When a F(O)-N(O) pair in A-type lanthanum sesquioxide (charge -1, spin 1/2, on the O site with 6 La at a mean 2.73 Å and the O site with 4 La at a mean 2.39 Å, about Cs symmetry, nucleus: La with 7 O at 2.36 to 2.90 Å, with the most spin, mean of 2 alike) is calculated with r2SCAN on HSE06 geometries (remark: hardly checked against measurements for such a metal; this charge is never the stable one; the defect's images may have set the spin's place; the orbital term is left out, and may be large; the isotropic part lacks core polarization), the A_iso(¹³⁹La) is 7.75 MHz and the anisotropic ¹³⁹La hyperfine coupling constant b (A∥ = a + 2b) is 5.53 MHz.